Crystal  System  Functional  Remark  ¹⁷O quadrupolar coupling constant C_Q [MHz]
InGaZnO4 with an amorphous structure  O atom (bonded to 2 In and 2 Ga at 1.93 to 2.44 Å), defect-free quenched configuration #6  LAK on r2SCAN geometries  such values missed their lab check; a learned potential made the glass  3.44